RaPbF6 (#148) / r²SCAN shifted to the HSE06 gap / long-wavelength refractive index 1.60 / ε_inf 2.56 / real refractive index (589 nm) 1.62 / static electronic birefringence 0.041 / birefringence value (Δn) at λ = 589 nm 0.043 / V-number 51
nadorite (PbSbO2Cl) / r²SCAN shifted to the HSE06 gap / long-wavelength refractive index 2.26 / ε_inf 5.11 / real refractive index (589 nm) 2.35 / static electronic birefringence 0.091 / birefringence value (Δn) at λ = 589 nm 0.078 / V-number 17 [measured: refractive index = 2.35 (nadorite, single crystal, at 671 nm, lithium light)]
KNaCuP2O7 (#14) / r²SCAN shifted to the HSE06 gap / long-wavelength refractive index 1.56 / ε_inf 2.45 / real refractive index (589 nm) 1.58 / static electronic birefringence 0.066 / birefringence value (Δn) at λ = 589 nm 0.079 / V-number 47
C4H6LiN3O6 (#2) / r²SCAN+rVV10 shifted to the HSE06 gap / long-wavelength refractive index 1.68 / ε_inf 2.83 / real refractive index (589 nm) 1.71 / static electronic birefringence 0.378 / birefringence value (Δn) at λ = 589 nm 0.407 / V-number 34
CsYZnTe2Se (#63) / r²SCAN+rVV10 shifted to the HSE06 gap / long-wavelength refractive index 2.48 / ε_inf 6.15 / real refractive index (589 nm) 2.75 / static electronic birefringence 0.113 / birefringence value (Δn) at λ = 589 nm 0.297 / direct optical absorption onset E_onset at 1 μm⁻¹ 2.28 eV
Pb3(PO4)2 (C2/c) / r²SCAN shifted to the HSE06 gap / long-wavelength refractive index 1.94 / ε_inf 3.75 / real refractive index (589 nm) 1.98 / static electronic birefringence 0.033 / birefringence value (Δn) at λ = 589 nm 0.037 / V-number 33 [measured: refractive index = 1.97]
C18H38Cl4CrO4Zn2 (P-1) / r²SCAN+rVV10 shifted to the HSE06 gap / long-wavelength refractive index 1.59 / ε_inf 2.52 / real refractive index (589 nm) 1.60 / static electronic birefringence 0.043 / birefringence value (Δn) at λ = 589 nm 0.046 / V-number 68
Rb3Y3HfSe8 (#166) / r²SCAN+rVV10 shifted to the HSE06 gap / long-wavelength refractive index 2.31 / ε_inf 5.32 / real refractive index (589 nm) 2.49 / static electronic birefringence 0.155 / birefringence value (Δn) at λ = 589 nm 0.234 / direct optical absorption onset E_onset at 1 μm⁻¹ 2.76 eV
Cs3CrF6 (#12) / r²SCAN+U shifted to the HSE06 gap / long-wavelength refractive index 1.51 / ε_inf 2.29 / real refractive index (589 nm) 1.52 / static electronic birefringence 0.000 / birefringence value (Δn) at λ = 589 nm 0.001 / V-number 79
NiC8H12S4 (#2) / r²SCAN+rVV10 shifted to the HSE06 gap / long-wavelength refractive index 2.80 / ε_inf 7.85 / static electronic birefringence 2.039 / birefringence value (Δn) at λ = 589 nm 2.237 / direct optical absorption onset E_onset at 1 μm⁻¹ 0.64 eV / theoretical offset of the absorption onset above the band gap 0.00 eV
C18H18ClNOS (#2) / r²SCAN+rVV10 shifted to the HSE06 gap / long-wavelength refractive index 1.84 / ε_inf 3.37 / real refractive index (589 nm) 1.91 / static electronic birefringence 0.267 / birefringence value (Δn) at λ = 589 nm 0.344 / V-number 14
RbSrAsS4 (#11) / r²SCAN+rVV10 shifted to the HSE06 gap / long-wavelength refractive index 2.07 / ε_inf 4.28 / real refractive index (589 nm) 2.15 / static electronic birefringence 0.055 / birefringence value (Δn) at λ = 589 nm 0.068 / V-number 18
C34H42Cl2N2 (#2) / r²SCAN+rVV10 shifted to the HSE06 gap / long-wavelength refractive index 1.70 / ε_inf 2.90 / real refractive index (589 nm) 1.73 / static electronic birefringence 0.183 / birefringence value (Δn) at λ = 589 nm 0.206 / V-number 37
LaIn3S6 (P21/m) / r²SCAN shifted to the HSE06 gap / long-wavelength refractive index 2.71 / ε_inf 7.33 / real refractive index (589 nm) 3.00 / static electronic birefringence 0.064 / birefringence value (Δn) at λ = 589 nm 0.182 / direct optical absorption onset E_onset at 1 μm⁻¹ 2.10 eV
Ag5(PO4)F2 (#38) / r²SCAN shifted to the HSE06 gap / long-wavelength refractive index 1.96 / ε_inf 3.84 / real refractive index (589 nm) 2.04 / static electronic birefringence 0.030 / birefringence value (Δn) at λ = 589 nm 0.042 / direct optical absorption onset E_onset at 1 μm⁻¹ 2.75 eV
Sr2VO3(PO4) (#8) / r²SCAN shifted to the HSE06 gap / long-wavelength refractive index 1.74 / ε_inf 3.03 / real refractive index (589 nm) 1.77 / static electronic birefringence 0.043 / birefringence value (Δn) at λ = 589 nm 0.043 / V-number 34
Tl3Nd2PmSe6 (#12) / r²SCAN+rVV10 shifted to the HSE06 gap / long-wavelength refractive index 2.74 / ε_inf 7.49 / real refractive index (589 nm) 3.01 / static electronic birefringence 0.041 / birefringence value (Δn) at λ = 589 nm 0.053 / direct optical absorption onset E_onset at 1 μm⁻¹ 2.63 eV
Rb2PdP2 (#63) / r²SCAN+rVV10 shifted to the HSE06 gap / long-wavelength refractive index 2.64 / ε_inf 6.97 / real refractive index (589 nm) 3.40 / static electronic birefringence 0.465 / birefringence value (Δn) at λ = 589 nm 1.228 / direct optical absorption onset E_onset at 1 μm⁻¹ 2.35 eV
Pb2P2S6 (lead thiohypodiphosphate) (#14) / r²SCAN shifted to the HSE06 gap / long-wavelength refractive index 2.66 / ε_inf 7.09 / real refractive index (589 nm) 2.86 / static electronic birefringence 0.063 / birefringence value (Δn) at λ = 589 nm 0.065 / V-number 11
CsMnNpS3 (#11) / r²SCAN+rVV10 shifted to the HSE06 gap / long-wavelength refractive index 2.33 / ε_inf 5.43 / real refractive index (589 nm) 2.64 / static electronic birefringence 0.434 / birefringence value (Δn) at λ = 589 nm 1.128 / direct optical absorption onset E_onset at 1 μm⁻¹ 1.81 eV
Sr4SiP4 (#137) / r²SCAN+rVV10 shifted to the HSE06 gap / long-wavelength refractive index 2.77 / ε_inf 7.65 / real refractive index (589 nm) 3.39 / static electronic birefringence 0.062 / birefringence value (Δn) at λ = 589 nm 0.206 / direct optical absorption onset E_onset at 1 μm⁻¹ 1.71 eV
RbCdBe2F8 (C2/m) / r²SCAN shifted to the HSE06 gap / long-wavelength refractive index 1.57 / ε_inf 2.46 / real refractive index (589 nm) 1.65 / static electronic birefringence 0.392 / birefringence value (Δn) at λ = 589 nm 0.571 / direct optical absorption onset E_onset at 1 μm⁻¹ 2.91 eV
BPSe4 (P222) / r²SCAN+rVV10 shifted to the HSE06 gap / long-wavelength refractive index 2.56 / ε_inf 6.53 / real refractive index (589 nm) 2.80 / static electronic birefringence 0.157 / birefringence value (Δn) at λ = 589 nm 0.125 / direct optical absorption onset E_onset at 1 μm⁻¹ 2.47 eV
UBrCl2 (Cmcm) / r²SCAN+rVV10 shifted to the HSE06 gap / long-wavelength refractive index 2.07 / ε_inf 4.30 / real refractive index (589 nm) 2.17 / static electronic birefringence 0.108 / birefringence value (Δn) at λ = 589 nm 0.180 / direct optical absorption onset E_onset at 1 μm⁻¹ 2.48 eV